We ran DFT-r2SCAN on ordered Ge0.2Si0.8C [P3m1] and found that its E_f is -0.21 eV/atom.
We ran B1WC on Rb2Ga2SiGe [P-6m2] and found that its calculated band gap E_g is 0.71 eV.